Simulation summary

Lu-doped wurtzite AlN with Lu on 8.33% of cation sites, (0001) film, equibiaxial strain +1%, one SQS realization, cell contents Al44Lu4N48 by DFT (PBEsol) (remark: not checked against measurements) => unit-cell dimension a 3.196 Å, lattice constant c 4.976 Å